DFT results

crystal, case, theory, remark, result
amorphous Ga-Zn oxide (Ga:Zn = 1:5), "Zn atom (bonded to 4 O; 2.39 Å from the defect) at interstitial H (charge +1; as a hydroxyl; nearest metals Zn at 2.4 Å, Zn at 2.5 Å, Zn at 2.6 Å, Zn at 2.6 Å and Ga at 2.8 Å)", LAK on r2SCAN geometries, "such values missed their lab check; a learned potential made the glass; the sign means little, as η is near 1", C_Q (e²qQ/h) of ⁶⁷Zn 15.1 MHz
amorphous oxide of In and Zn in the atomic ratio 1:5, "Zn atom (bonded to 5 O at 1.95 to 2.49 Å), defect-free, melt-quenched sample 6", HSE06 on r2SCAN geometries, "such values missed their lab check; a learned potential made the glass; the sign means little, as η is near 1", C_Q (e²qQ/h) of ⁶⁷Zn 17.1 MHz
amorphous oxide of Ga and Zn in the atomic ratio 1:2, "Zn atom (bonded to 4 O; 3.66 Å from the defect) at an O vacancy (charge 0; the missing O was bonded to 1 Ga and 2 Zn; nearest metals Ga at 1.5 Å, Zn at 1.5 Å, Zn at 1.9 Å, Ga at 3.0 Å and Zn at 3.3 Å)", r²SCAN, such values missed their lab check; a learned potential made the glass, C_Q (e²qQ/h) of ⁶⁷Zn 21.6 MHz; quadrupolar asymmetry parameter η_Q 0.35
amorphous oxide of In and Zn in the atomic ratio 1:2, "Zn atom (bonded to 5 O; 3.22 Å from the defect) at interstitial H (charge -1; as H on metal; nearest metals Zn at 1.9 Å, In at 1.9 Å, Zn at 1.9 Å, Zn at 3.2 Å and Zn at 3.2 Å)", LAK on r2SCAN geometries, such values missed their lab check; a learned potential made the glass; usually not the lowest form at this charge; includes a lasting rearrangement of the glass, C_Q (e²qQ/h) of ⁶⁷Zn 17.5 MHz